Computed values

a-InGaZnO (In:Ga:Zn = 3:1:1), nearest metal to an H on metal at interstitial H (charge -1)
functional: HSE06 on r2SCAN geometries
remark: such values missed their lab check, which had only other elements; a learned potential made the glass; some sites aren't minima in HSE06; some sites include a lasting rearrangement of the glass; most sites probably have a lower form
¹¹⁵In C_Q magnitude (mean of 18 In sites): 284 MHz
minimum magnitude of the ¹¹⁵In quadrupolar coupling constant C_Q over 18 In sites: 134 MHz
highest absolute value of C_Q(¹¹⁵In) across 18 sites occupied by indium: 452 MHz
variability (1 SD) in the magnitude of the ¹¹⁵In QCC (C_Q) across 18 In-occupied sites: 85 MHz
¹¹⁵In quadrupole coupling constant magnitude C_Q averaged over the 4 sites where the ¹¹⁵In bonds to 4 O and 1 H: 278 MHz
¹¹⁵In quadrupole coupling constant magnitude C_Q averaged over the 14 sites where the ¹¹⁵In bonds to 5 O and 1 H: 286 MHz

amorphous In-Ga-Zn oxide (In:Ga:Zn = 2:3:1), metal with a share of the trapped electrons at an O vacancy (charge 0)
functional: LAK on r2SCAN geometries
remark: such values missed their lab check, which had only other elements; a learned potential made the glass; some sites may ionize in a larger cell; some sites include a lasting rearrangement of the glass
¹¹⁵In C_Q magnitude (mean of 26 In sites): 254 MHz
minimum magnitude of the ¹¹⁵In quadrupolar coupling constant C_Q over 26 In sites: 98 MHz
highest absolute value of C_Q(¹¹⁵In) across 26 sites occupied by indium: 434 MHz
variability (1 SD) in the magnitude of the ¹¹⁵In QCC (C_Q) across 26 In-occupied sites: 85 MHz
average absolute ¹¹⁵In quadrupole coupling constant C_Q for the 8 sites where In is bonded to 3 O: 309 MHz
average absolute ¹¹⁵In quadrupole coupling constant C_Q for the 13 sites where In is bonded to 4 O: 236 MHz

amorphous In-Zn oxide (In:Zn = 2:1), metal atom (of those within 4 Å) whose 1s level changes most at interstitial H (charge +1)
functional: r2SCAN meta-GGA
remark: such values missed their lab check, which had only other elements; a learned potential made the glass; some sites include a lasting rearrangement of the glass
¹¹⁵In C_Q magnitude (mean of 18 In sites): 243 MHz
minimum magnitude of the ¹¹⁵In quadrupolar coupling constant C_Q over 18 In sites: 123 MHz
highest absolute value of C_Q(¹¹⁵In) across 18 sites occupied by indium: 398 MHz
variability (1 SD) in the magnitude of the ¹¹⁵In QCC (C_Q) across 18 In-occupied sites: 72 MHz
average absolute ¹¹⁵In quadrupole coupling constant C_Q for the 11 sites where In is bonded to 5 O: 260 MHz
average absolute ¹¹⁵In quadrupole coupling constant C_Q for the 6 sites where In is bonded to 6 O: 217 MHz

indium gallium oxide (amorphous, 1 In per 1 Ga), nearest metal to an H on metal at an O vacancy holding one H (charge +1)
functional: LAK on r2SCAN geometries
remark: such values missed their lab check, which had only other elements; a learned potential made the glass; some sites aren't minima in HSE06; some sites include a lasting rearrangement of the glass
¹¹⁵In C_Q magnitude (mean of 7 In sites): 249 MHz
minimum magnitude of the ¹¹⁵In quadrupolar coupling constant C_Q over 7 In sites: 203 MHz
highest absolute value of C_Q(¹¹⁵In) across 7 sites occupied by indium: 378 MHz
variability (1 SD) in the magnitude of the ¹¹⁵In QCC (C_Q) across 7 In-occupied sites: 64 MHz
¹¹⁵In quadrupole coupling constant magnitude C_Q averaged over the 3 sites where the ¹¹⁵In bonds to 4 O and 1 H: 220 MHz
¹¹⁵In quadrupole coupling constant magnitude C_Q averaged over the 3 sites where the ¹¹⁵In bonds to 5 O and 1 H: 235 MHz

a-InGaZnO (In:Ga:Zn = 5:1:3), nearest metal to an H on metal at an O vacancy holding one H (charge +1)
functional: LAK on r2SCAN geometries
remark: such values missed their lab check, which had only other elements; a learned potential made the glass; some sites aren't minima in HSE06; some sites include a lasting rearrangement of the glass
¹¹⁵In C_Q magnitude (mean of 7 In sites): 214 MHz
minimum magnitude of the ¹¹⁵In quadrupolar coupling constant C_Q over 7 In sites: 85 MHz
highest absolute value of C_Q(¹¹⁵In) across 7 sites occupied by indium: 281 MHz
variability (1 SD) in the magnitude of the ¹¹⁵In QCC (C_Q) across 7 In-occupied sites: 71 MHz
¹¹⁵In quadrupole coupling constant magnitude C_Q averaged over the 4 sites where the ¹¹⁵In bonds to 5 O and 1 H: 199 MHz

indium gallium oxide (amorphous, 2 In per 1 Ga), metal with a share of the trapped electrons at interstitial H (charge -1; with two electrons trapped on metals)
functional: LAK on r2SCAN geometries
remark: such values missed their lab check, which had only other elements; a learned potential made the glass; some sites may ionize in a larger cell; some sites aren't minima in HSE06; some sites include a lasting rearrangement of the glass; most sites are probably less stable than at charge +1
average absolute ¹¹⁵In quadrupole coupling constant C_Q for the 12 sites where In is bonded to 5 O: 242 MHz

InGaZnO₄ (amorphous, quench rate = 270 K/ps), metal with a share of the trapped electrons at interstitial H (charge -1; with two electrons trapped on metals)
functional: HSE06 on r2SCAN geometries
remark: such values missed their lab check, which had only other elements; a learned potential made the glass; some sites may ionize in a larger cell; some sites aren't minima in HSE06; some sites include a lasting rearrangement of the glass; most sites are probably less stable than at charge +1
¹¹⁵In C_Q magnitude (mean of 38 In sites): 320 MHz
minimum magnitude of the ¹¹⁵In quadrupolar coupling constant C_Q over 38 In sites: 114 MHz
highest absolute value of C_Q(¹¹⁵In) across 38 sites occupied by indium: 572 MHz
variability (1 SD) in the magnitude of the ¹¹⁵In QCC (C_Q) across 38 In-occupied sites: 87 MHz
average absolute ¹¹⁵In quadrupole coupling constant C_Q for the 18 sites where In is bonded to 4 O: 298 MHz

In₂O₃ in the amorphous phase, nearest metal to an H on metal at an O vacancy holding two H (charge 0)
functional: r2SCAN meta-GGA
remark: such values missed their lab check, which had only other elements; a learned potential made the glass; some sites aren't minima in HSE06; some sites include a lasting rearrangement of the glass
¹¹⁵In C_Q magnitude (mean of 14 In sites): 259 MHz
minimum magnitude of the ¹¹⁵In quadrupolar coupling constant C_Q over 14 In sites: 141 MHz
highest absolute value of C_Q(¹¹⁵In) across 14 sites occupied by indium: 465 MHz
variability (1 SD) in the magnitude of the ¹¹⁵In QCC (C_Q) across 14 In-occupied sites: 84 MHz
¹¹⁵In quadrupole coupling constant magnitude C_Q averaged over the 4 sites where the ¹¹⁵In bonds to 4 O and 1 H: 279 MHz
¹¹⁵In quadrupole coupling constant magnitude C_Q averaged over the 6 sites where the ¹¹⁵In bonds to 5 O and 1 H: 266 MHz

indium zinc oxide (amorphous, 1 In per 1 Zn), metal with a share of the trapped electrons at an O vacancy (charge 0)
functional: LAK on r2SCAN geometries
remark: such values missed their lab check, which had only other elements; a learned potential made the glass; some sites may ionize in a larger cell; some sites aren't minima in HSE06; some sites include a lasting rearrangement of the glass
average absolute ¹¹⁵In quadrupole coupling constant C_Q for the 6 sites where In is bonded to 5 O: 183 MHz